First-principles data

formula	symmetry	case	theory	result
Au1 F6 Ti1	Fm-3m	-	DFT-r2SCAN	mean density of states in a window of roughly ±0.2 eV centred on EF 0.680 states/eV per atom
Nb1 W5	P4/mmm	-	DFT (LDA)	mean density of states in a window of roughly ±0.2 eV centred on EF 0.435 states/eV per atom
Ba1 Cd1 Ga2 Zn1	Imm2	using the BaZnInGa₂ cell parameters	DFT-r2SCAN	mean density of states in a window of roughly ±0.2 eV centred on EF 0.391 states/eV per atom; G_Hill 29.81 GPa; E_VRH 73.75 GPa; Voigt-Reuss-Hill Poisson ratio ν_VRH 0.237; longitudinal wave velocity of the polycrystalline aggregate 3.692 km/s; polycrystalline shear wave velocity 2.168 km/s
In1 Mn1 Rh2	P4/mmm	+1% biaxial strain parallel to (001)	AM05	mean density of states in a window of roughly ±0.2 eV centred on EF 0.736 states/eV per atom; mean Fermi speed 2.370 10⁵ m/s; spin polarization ratio near the Fermi energy 66.34 %; max. atomic spin moment ms 3.652 μ_B
Al3 N2 Sb1	Immm	-	DFT-r2SCAN	mean density of states in a window of roughly ±0.2 eV centred on EF 0.198 states/eV per atom
Co1 Mn2 N1	P-6m2	using the Mn₂IrN cell parameters	BLYP	mean density of states in a window of roughly ±0.2 eV centred on EF 1.109 states/eV per atom; mean Fermi speed 2.020 10⁵ m/s; spin polarization ratio near the Fermi energy 23.70 %; max. atomic spin moment ms 1.249 μ_B
B2 Ba1 O6 Sc1	R-3	-	OFR2	mean density of states in a window of roughly ±0.2 eV centred on EF 0.555 states/eV per atom
carbon	I4/mmm	-	HSE06+D3(BJ)	mean density of states in a window of roughly ±0.2 eV centred on EF 0.266 states/eV per atom; mean Fermi speed 13.38 10⁵ m/s